Computed values

the gas-phase reaction [BH2(OEt)]2 → 2 BH2(OEt) / CCSD(T)//PBE0-D3(BJ) (remark: not checked against measurements) / dissociation enthalpy ΔH at 298 K 50.4 kJ mol⁻¹